Relaxed structures from a DFT study of Sn on Al's site at the threading mixed (a+c) dislocation in AlN (P63mc)

They can include metastable forms and reference structures, such as a clean host or a free molecule. Learned potentials proposed many of the starting structures, and made any amorphous part.

The defect in the dipole's cell (Al335N336Sn, net moment 1 μB), relaxed in r2SCAN:
672
Lattice="18.421 -18.8895 1.8583 18.7425 18.8895 -2.6399 0 0 9.9566" pbc="T T T"
N 16.719 11.744 -1.457
N 22.901 11.655 -1.538
Al 27.485 7.234 -1.405
N 19.842 11.697 -1.412
Al 25.939 9.853 -1.266
N 21.585 14.375 -1.261
Al 13.494 9.946 -1.17
N 18.523 14.418 -1.202
N 15.421 14.489 -1.238
Al 24.434 7.207 -1.079
Al 26.067 4.576 -1.044
Al 15.109 7.207 -1.007
Al 22.878 9.871 -0.995
Al 24.468 12.52 -1.012
Al 18.259 7.216 -0.886
Al 21.367 7.202 -0.91
Al 16.657 9.921 -0.938
Al 19.79 9.894 -0.884
Al 15.157 12.646 -0.893
N 20.415 17.101 -0.944
N 17.34 17.162 -0.907
Al 27.891 2.022 -0.768
Al 16.832 4.518 -0.804
Al 19.955 4.52 -0.773
Al 23.034 4.519 -0.845
Al 18.315 12.598 -0.768
Al 21.417 12.569 -0.808
Al 24.842 1.848 -0.681
Al 34.526 1.027 -0.598
Al 31.407 1.258 -0.64
Al 18.676 1.822 -0.585
Al 21.763 1.82 -0.611
Al 29.591 -0.509 -0.52
Al 17.035 15.34 -0.523
Al 20.109 15.287 -0.543
Al 26.653 -0.809 -0.409
N 31.872 4.683 -0.29
Al 18.934 18.017 -0.235
Al 9.447 0.453 -0.071
Al 33.414 3.718 -0.073
N 7.097 4.409 -0.016
Al 28.583 -3.475 0.061
Al 6.563 0.778 0.062
Al 3.511 0.87 0.079
Al 13.178 -3.683 0.234
N 28.976 4.644 0.335
N 8.831 7.087 0.287
Al 5.435 3.536 0.393
N 10.395 9.891 0.418
Al 30.329 -6.149 0.462
N 10.377 4.266 0.472
N 27.436 7.25 0.475
N 8.725 -4.67 0.637
Al 8.624 3.431 0.6
N 11.965 7.112 0.638
N 25.897 9.881 0.619
Al 11.767 -6.375 0.711
Al 30.549 3.889 0.743
Al 7.192 6.201 0.693
N 13.519 9.944 0.747
N 7.176 -7.279 0.796
N 26.052 4.556 0.836
N 24.413 7.21 0.808
Al 29.014 6.402 0.893
N 15.126 7.197 0.906
N 22.852 9.888 0.897
N 24.416 12.56 0.876
Al 10.255 -9.023 0.98
Al 10.278 -3.876 1.003
N 32.703 -1.522 1
N 13.678 4.412 0.956
N 23.042 4.508 1.047
Al 10.362 6.12 1.03
N 18.268 7.213 1.018
N 21.364 7.202 0.986
Al 27.471 9.006 1.045
N 16.665 9.931 0.971
N 19.781 9.907 1.015
N 15.16 12.673 1.011
N 27.939 1.948 1.117
N 16.853 4.499 1.104
N 19.972 4.508 1.127
N 18.292 12.623 1.134
N 21.379 12.598 1.089
Al 8.748 -6.418 1.207
N 5.835 -4.579 1.176
Al 32.426 -3.338 1.195
N 24.867 1.822 1.217
Al 11.933 8.969 1.172
N 34.523 1.058 1.306
N 31.432 1.38 1.257
N 12.502 1.612 1.325
N 15.605 1.765 1.308
N 18.698 1.804 1.317
N 21.785 1.804 1.29
Al 25.981 6.344 1.311
Al 13.512 11.783 1.333
N 29.569 -0.547 1.355
Al 27.62 3.74 1.394
Al 13.556 6.259 1.408
Al 24.409 8.983 1.375
N 20.038 15.324 1.354
N 16.934 15.364 1.37
N 7.804 -1.972 1.504
N 20.513 -0.905 1.52
N 23.592 -0.898 1.499
N 26.659 -0.84 1.484
Al 12.161 3.44 1.534
Al 22.927 6.305 1.544
Al 15.074 9.027 1.454
N 4.743 -1.837 1.619
N 11.322 -1.333 1.632
N 14.35 -0.994 1.631
N 17.432 -0.916 1.561
Al 24.612 3.631 1.637
Al 16.712 6.318 1.593
Al 19.837 6.314 1.634
Al 18.221 9.016 1.587
Al 21.333 8.989 1.559
Al 16.694 11.73 1.621
Al 22.916 11.651 1.551
N 22.327 -14.389 1.716
N 19.215 -14.333 1.739
Al 7.395 -3.752 1.736
N 19.23 -3.612 1.743
N 22.319 -3.616 1.713
Al 34.316 -0.765 1.681
Al 15.32 3.585 1.711
Al 21.546 3.612 1.747
Al 19.835 11.687 1.667
N 18.872 18.056 1.662
N 25.437 -3.592 1.758
Al 31.326 -0.505 1.801
N 9.418 0.484 1.792
Al 18.448 3.616 1.77
N 33.388 3.791 1.796
Al 21.56 14.355 1.822
Al 15.265 14.465 1.756
N 16.156 -14.265 1.902
N 20.931 -11.687 1.872
N 24.076 -11.742 1.923
N 22.541 -9.023 1.922
N 20.927 -6.317 1.863
N 24.048 -6.325 1.889
N 16.167 -3.633 1.859
Al 23.367 0.918 1.926
Al 26.47 0.993 1.866
Al 29.577 1.373 1.918
Al 18.468 14.393 1.864
Al 18.861 -17.967 1.975
N 17.834 -11.643 1.978
N 19.424 -8.992 1.955
N 25.683 -9.038 2.032
N 17.835 -6.308 1.956
N 27.194 -6.277 2.042
Al 4.414 -3.645 1.997
N 28.619 -3.485 1.955
N 6.569 0.817 1.951
Al 14.127 0.836 2.005
N 3.525 0.897 1.977
Al 17.194 0.9 1.984
Al 20.276 0.908 1.965
N 16.339 -8.979 2.132
N 13.151 -3.759 2.1
Al 33.044 2.011 2.058
Al 20.381 17.076 2.13
Al 20.738 -15.293 2.226
N 14.775 -6.342 2.184
Al 19.009 -1.801 2.199
Al 22.088 -1.799 2.167
Al 25.178 -1.764 2.167
Al 28.282 -1.635 2.169
Al 11.178 0.522 2.176
Al 17.302 17.128 2.165
Al 17.673 -15.243 2.315
N 14.767 -11.606 2.254
Al 15.943 -1.823 2.278
Al 9.492 -1.487 2.336
Al 6.357 -1.018 2.288
N 5.455 3.569 2.3
Al 22.472 -12.619 2.424
N 30.393 -6.172 2.375
Al 17.731 -4.506 2.447
Al 20.796 -4.507 2.363
Al 23.902 -4.501 2.371
Al 12.9 -1.969 2.394
Al 3.263 -0.923 2.356
Al 19.374 -12.577 2.458
Al 20.977 -9.903 2.507
Al 24.096 -9.936 2.541
N 13.265 -8.974 2.452
Al 19.397 -7.2 2.518
Al 22.493 -7.215 2.478
Al 27.054 -4.431 2.487
N 8.641 3.437 2.492
N 30.416 3.714 2.51
Al 17.897 -9.878 2.62
Al 25.627 -7.206 2.568
N 11.715 -6.344 2.589
N 7.215 6.215 2.602
Al 16.318 -12.531 2.652
N 11.724 -11.598 2.674
Al 27.235 -9.961 2.724
Al 16.34 -7.203 2.691
Al 14.716 -4.552 2.651
Al 8.2 1.594 2.653
Al 5.12 1.742 2.666
Al 2.042 1.804 2.679
Al 28.778 -7.144 2.799
N 10.149 -3.661 2.774
Al 31.96 4.611 2.824
N 28.956 6.362 2.773
Al 14.838 -9.854 2.884
N 10.204 -8.998 2.861
N 27.424 8.979 2.928
Al 13.295 -12.478 3.048
Al 13.295 -7.21 3.012
Al 30.338 -4.34 2.977
N 32.157 -3.45 3.031
Al 7.099 4.37 3.047
N 10.417 6.119 2.953
N 8.691 -6.363 3.086
Al 11.706 -4.556 3.105
N 11.97 8.953 3.091
N 25.928 6.311 3.197
N 13.54 11.798 3.246
Al 11.787 -9.855 3.271
N 27.524 3.668 3.259
N 13.586 6.243 3.318
Al 8.797 7.071 3.348
N 24.372 8.966 3.264
N 12.142 3.449 3.426
N 22.887 6.282 3.439
N 15.094 9.026 3.364
N 22.9 11.656 3.44
Al 10.264 -7.251 3.454
N 24.548 3.593 3.529
Al 29.089 4.618 3.453
N 16.71 6.305 3.498
N 19.813 6.299 3.534
N 18.218 9.02 3.491
N 21.314 8.984 3.455
Al 10.352 9.871 3.483
N 16.704 11.763 3.531
N 7.29 -3.665 3.601
N 34.238 -0.765 3.563
N 15.299 3.564 3.618
N 21.499 3.582 3.646
Al 10.416 4.292 3.556
Al 27.485 7.234 3.573
N 19.838 11.7 3.567
N 31.298 -0.546 3.67
N 18.415 3.592 3.674
Al 11.946 7.122 3.699
Al 25.938 9.854 3.713
N 21.582 14.376 3.715
N 15.352 14.556 3.691
Al 8.843 -4.628 3.756
N 23.316 0.883 3.827
N 26.418 0.954 3.768
N 29.532 1.307 3.807
Al 13.492 9.951 3.807
N 18.513 14.422 3.764
N 18.87 -17.942 3.876
Al 7.223 -7.261 3.894
N 4.338 -3.598 3.887
N 14.1 0.8 3.901
N 17.158 0.866 3.883
N 20.232 0.876 3.866
N 33.024 2.047 3.936
Al 26.065 4.577 3.933
Al 24.433 7.208 3.899
Al 32.632 -1.671 4.049
Al 13.654 4.455 4.017
Al 15.109 7.209 3.97
Al 16.65 9.931 4.039
Al 22.877 9.871 3.983
Al 24.467 12.52 3.966
N 20.411 17.103 4.031
N 20.751 -15.269 4.128
N 18.965 -1.835 4.098
N 22.043 -1.831 4.067
N 25.132 -1.798 4.069
N 28.221 -1.68 4.063
N 11.157 0.552 4.051
Al 23.032 4.521 4.133
Al 18.257 7.22 4.092
Al 21.366 7.203 4.068
Al 19.788 9.896 4.093
Al 15.133 12.688 4.068
N 17.334 17.173 4.07
N 17.673 -15.217 4.209
N 15.9 -1.863 4.174
N 9.433 -1.381 4.237
N 6.295 -0.963 4.19
Al 27.888 2.022 4.206
Al 16.832 4.519 4.174
Al 19.954 4.522 4.205
Al 18.312 12.604 4.209
Al 21.416 12.57 4.17
N 22.481 -12.599 4.326
Al 5.845 -4.6 4.274
N 17.684 -4.536 4.34
N 20.756 -4.532 4.261
N 23.857 -4.527 4.274
N 12.88 -2.025 4.273
N 3.201 -0.877 4.255
Al 31.4 1.236 4.331
Al 24.836 1.852 4.295
N 19.37 -12.559 4.353
N 20.968 -9.898 4.406
N 24.1 -9.935 4.448
N 19.367 -7.211 4.413
N 22.476 -7.226 4.381
N 26.967 -4.471 4.383
Al 34.494 0.992 4.366
Al 12.504 1.679 4.395
Al 15.588 1.796 4.383
Al 18.675 1.822 4.393
Al 21.76 1.822 4.367
Al 17.043 15.35 4.443
Al 20.109 15.289 4.431
N 16.299 -12.509 4.537
N 17.873 -9.872 4.512
N 25.621 -7.227 4.479
N 14.652 -4.589 4.535
Al 29.565 -0.512 4.469
N 8.147 1.658 4.543
Al 17.39 -17.024 4.605
N 27.251 -9.985 4.639
N 16.295 -7.217 4.58
Al 7.749 -2.045 4.604
Al 17.415 -0.892 4.639
Al 20.489 -0.887 4.598
Al 23.563 -0.876 4.578
Al 26.626 -0.798 4.562
N 1.993 1.845 4.577
N 5.077 1.788 4.564
N 28.766 -7.217 4.709
Al 4.709 -1.868 4.697
Al 11.292 -1.213 4.727
Al 14.336 -0.951 4.708
N 31.875 4.677 4.688
Al 18.937 18.022 4.745
Al 19.25 -14.367 4.823
Al 22.347 -14.418 4.791
N 14.798 -9.861 4.769
N 30.01 -4.477 4.759
Al 19.213 -3.595 4.823
Al 22.287 -3.599 4.789
Al 25.374 -3.568 4.829
N 13.25 -12.498 4.926
N 13.237 -7.238 4.896
Al 20.917 -6.306 4.941
Al 16.166 -3.607 4.945
Al 28.481 -3.479 4.939
Al 9.445 0.453 4.908
Al 33.414 3.705 4.903
Al 16.214 -14.305 4.994
Al 24.069 -11.755 4.992
Al 20.944 -11.7 4.951
Al 19.435 -8.99 5.037
Al 22.534 -9.021 4.997
Al 17.84 -6.295 5.04
Al 24.023 -6.311 4.96
N 11.621 -4.637 4.973
Al 6.56 0.778 5.04
N 7.095 4.408 4.962
Al 17.869 -11.657 5.065
Al 25.66 -9.04 5.098
Al 27.156 -6.262 5.1
Al 3.504 0.869 5.057
N 11.739 -9.879 5.152
Al 16.367 -8.978 5.221
Al 13.178 -3.683 5.213
Al 14.823 -11.628 5.349
N 10.206 -7.282 5.333
Al 14.796 -6.322 5.279
N 28.982 4.64 5.314
N 8.828 7.082 5.266
Al 30.275 -6.205 5.399
Al 5.432 3.535 5.371
N 10.384 9.877 5.401
Al 13.309 -8.986 5.547
N 10.376 4.264 5.451
N 27.438 7.248 5.453
N 8.725 -4.67 5.616
Al 8.623 3.43 5.578
N 11.965 7.111 5.616
N 25.899 9.879 5.597
Al 11.767 -6.375 5.689
Al 30.554 3.874 5.719
Al 7.19 6.198 5.672
N 13.526 9.942 5.726
Al 11.785 -11.626 5.773
N 7.176 -7.279 5.775
N 26.052 4.558 5.814
N 24.414 7.21 5.786
N 13.678 4.411 5.934
Al 29.017 6.399 5.871
N 15.127 7.195 5.884
N 16.665 9.931 5.947
N 22.853 9.887 5.875
N 24.419 12.559 5.854
Al 10.255 -9.023 5.959
Al 10.278 -3.877 5.981
N 32.691 -1.505 5.957
N 23.041 4.509 6.025
Al 10.362 6.119 6.008
N 18.268 7.213 5.996
N 21.365 7.201 5.964
Al 27.472 9.004 6.023
N 19.783 9.904 5.993
N 15.168 12.712 5.985
N 27.937 1.952 6.092
N 16.853 4.498 6.082
N 19.971 4.508 6.105
Al 11.934 8.968 6.149
N 18.303 12.624 6.113
N 21.384 12.597 6.067
Al 8.748 -6.418 6.186
N 5.834 -4.579 6.154
N 31.425 1.395 6.227
N 24.86 1.828 6.195
N 29.559 -0.534 6.345
N 34.517 1.072 6.269
N 12.502 1.612 6.303
N 15.604 1.765 6.286
N 18.697 1.804 6.295
N 21.782 1.805 6.268
Al 25.981 6.344 6.289
Al 13.527 11.775 6.319
N 20.075 15.327 6.329
N 17.044 15.374 6.344
Al 27.621 3.743 6.369
Al 13.556 6.259 6.386
Al 15.077 9.023 6.433
Al 24.411 8.982 6.354
N 17.337 -16.991 6.499
Al 32.554 -3.254 6.453
N 7.803 -1.971 6.482
N 17.43 -0.916 6.54
N 20.509 -0.904 6.499
N 23.581 -0.896 6.477
N 26.628 -0.817 6.456
Al 12.16 3.44 6.512
Al 22.927 6.305 6.523
Al 21.335 8.988 6.537
Al 22.919 11.648 6.529
N 4.741 -1.836 6.596
N 11.321 -1.333 6.61
N 14.349 -0.994 6.61
Al 24.61 3.635 6.616
Al 16.713 6.317 6.572
Al 19.837 6.313 6.612
Al 18.222 9.015 6.565
Al 16.702 11.727 6.588
Al 19.841 11.681 6.646
N 18.904 18.065 6.641
N 22.325 -14.391 6.694
N 19.209 -14.338 6.717
Al 7.395 -3.752 6.714
N 19.225 -3.612 6.722
N 22.307 -3.615 6.692
N 25.399 -3.588 6.738
Al 34.319 -0.743 6.652
Al 15.32 3.585 6.689
Al 18.447 3.616 6.749
Al 21.545 3.613 6.726
N 20.924 -6.318 6.842
N 16.166 -3.633 6.838
N 28.429 -3.42 6.832
Al 31.322 -0.491 6.774
N 9.418 0.484 6.77
Al 26.461 1.008 6.846
N 33.387 3.793 6.775
Al 21.582 14.353 6.802
Al 15.454 14.462 6.829
N 16.152 -14.271 6.879
N 20.929 -11.689 6.851
N 24.074 -11.744 6.901
N 19.423 -8.993 6.933
N 22.539 -9.025 6.901
N 17.834 -6.308 6.934
N 24.041 -6.325 6.867
N 6.568 0.818 6.929
Al 20.275 0.909 6.944
Al 23.363 0.921 6.905
Al 29.577 1.391 6.902
Al 18.53 14.39 6.851
Al 18.849 -17.974 6.953
N 17.833 -11.646 6.956
N 25.681 -9.041 7.01
N 27.184 -6.272 7.02
Al 4.414 -3.645 6.973
Al 14.127 0.836 6.984
N 3.523 0.898 6.954
Al 17.193 0.9 6.963
Al 33.043 2.015 7.04
N 16.339 -8.98 7.11
N 13.151 -3.759 7.079
Al 22.082 -1.798 7.146
Al 25.164 -1.759 7.147
Al 28.235 -1.591 7.132
Al 17.343 17.141 7.143
Al 20.402 17.076 7.11
Al 20.734 -15.296 7.204
N 14.767 -11.608 7.233
N 14.775 -6.342 7.162
Al 19.006 -1.801 7.178
Al 11.177 0.522 7.154
Al 17.666 -15.253 7.291
N 30.364 -6.285 7.329
Al 20.79 -4.508 7.342
Al 15.942 -1.823 7.256
Al 9.492 -1.487 7.314
Al 6.357 -1.018 7.266
Al 3.263 -0.922 7.333
N 5.455 3.571 7.278
Al 19.372 -12.58 7.436
Al 22.47 -12.62 7.402
N 13.265 -8.975 7.43
Al 17.729 -4.506 7.425
Al 23.882 -4.502 7.352
Al 12.899 -1.97 7.373
Al 20.976 -9.905 7.485
Al 24.093 -9.938 7.52
Al 19.395 -7.201 7.496
Al 22.489 -7.217 7.456
Al 25.62 -7.209 7.541
Al 26.995 -4.429 7.471
N 8.64 3.438 7.47
N 30.416 3.711 7.49
Al 16.317 -12.535 7.63
Al 17.896 -9.88 7.598
N 11.716 -6.345 7.568
Al 14.715 -4.553 7.63
Al 8.199 1.595 7.631
Al 5.12 1.743 7.644
N 7.218 6.218 7.581
N 11.725 -11.6 7.652
Al 27.228 -9.969 7.706
Al 16.34 -7.204 7.67
Sn 30.335 -4.183 7.686
Al 2.042 1.806 7.657
N 10.205 -8.999 7.839
Al 28.749 -7.172 7.79
N 10.15 -3.661 7.751
Al 31.958 4.613 7.801
N 28.957 6.362 7.751
Al 14.838 -9.855 7.862
N 10.417 6.121 7.931
N 27.424 8.979 7.906
Al 13.296 -12.483 8.026
Al 13.295 -7.211 7.991
Al 7.1 4.372 8.025
N 8.692 -6.364 8.064
Al 11.707 -4.557 8.083
N 11.973 8.957 8.065
Al 11.788 -9.857 8.249
N 27.524 3.666 8.236
N 25.929 6.31 8.175
N 24.373 8.966 8.242
N 13.554 11.797 8.231
N 32.587 -3.218 8.273
N 13.585 6.244 8.297
Al 8.801 7.078 8.328
N 15.097 9.023 8.344
Al 10.265 -7.252 8.432
N 12.142 3.45 8.404
Al 29.087 4.618 8.43
N 22.888 6.281 8.417
N 21.316 8.983 8.433
N 34.321 -0.688 8.541
N 24.55 3.591 8.508
Al 10.416 4.293 8.534
N 16.71 6.304 8.477
N 19.815 6.297 8.512
N 18.223 9.014 8.468
Al 10.366 9.892 8.464
N 7.296 -3.665 8.579
N 31.336 -0.516 8.645
N 15.3 3.564 8.596
N 21.5 3.581 8.625
Al 8.846 -4.628 8.734
N 18.415 3.591 8.652
Al 11.946 7.124 8.676
N 20.234 0.875 8.845
N 23.32 0.881 8.806
N 26.427 0.95 8.75
N 29.538 1.315 8.791
N 18.867 -17.939 8.854
Al 7.225 -7.262 8.872
N 4.351 -3.598 8.864
N 14.101 0.8 8.879
N 17.159 0.866 8.862
N 33.037 2.061 8.924
N 22.052 -1.831 9.047
N 25.15 -1.798 9.05
N 28.257 -1.692 9.037
N 11.159 0.552 9.029
Al 13.654 4.455 8.995
N 20.751 -15.267 9.106
N 18.968 -1.834 9.076
Al 32.746 -1.535 9.071
N 17.672 -15.214 9.184
N 20.765 -4.531 9.241
N 15.902 -1.863 9.152
N 9.435 -1.381 9.216
N 6.301 -0.962 9.168
N 3.215 -0.875 9.232
N 19.37 -12.558 9.331
N 22.481 -12.597 9.304
Al 5.853 -4.601 9.252
N 17.687 -4.535 9.318
N 23.883 -4.524 9.258
N 12.881 -2.025 9.251
N 20.969 -9.897 9.384
N 24.103 -9.932 9.427
N 19.369 -7.21 9.392
N 22.481 -7.224 9.359
N 27.053 -4.454 9.386
Al 12.504 1.679 9.373
Al 15.589 1.795 9.361
N 16.299 -12.509 9.515
N 17.873 -9.872 9.49
N 25.633 -7.219 9.455
N 14.653 -4.589 9.513
N 8.15 1.659 9.522
N 5.082 1.79 9.542
Al 17.388 -17.019 9.58
N 27.258 -9.972 9.622
N 16.296 -7.217 9.558
Al 7.753 -2.046 9.582
Al 17.417 -0.892 9.618
Al 20.494 -0.888 9.577
Al 23.575 -0.878 9.557
N 2.003 1.849 9.555
N 14.798 -9.861 9.748
N 28.8 -7.169 9.704
Al 4.718 -1.868 9.675
Al 11.294 -1.213 9.706
Al 14.338 -0.951 9.686
Al 19.25 -14.366 9.8
Al 22.348 -14.417 9.769
N 30.249 -4.334 9.794
Al 19.218 -3.595 9.802
Al 22.3 -3.599 9.769
Al 25.412 -3.566 9.814
N 13.249 -12.498 9.904
Al 20.945 -11.699 9.929
N 13.237 -7.238 9.874
Al 20.92 -6.305 9.92
Al 24.03 -6.311 9.94
Al 16.167 -3.607 9.923
Al 16.214 -14.303 9.972
Al 24.07 -11.752 9.971
Al 17.869 -11.657 10.043
Al 19.436 -8.99 10.015
Al 22.535 -9.02 9.976
Al 17.842 -6.295 10.018
N 11.621 -4.636 9.951
N 11.74 -9.879 10.13
Al 25.663 -9.035 10.079
Al 27.167 -6.259 10.092
Al 16.367 -8.977 10.199
Al 14.822 -11.627 10.326
N 10.206 -7.282 10.311
Al 14.797 -6.322 10.257
Al 13.309 -8.986 10.525
Al 11.784 -11.625 10.751
N 17.358 -16.971 11.478
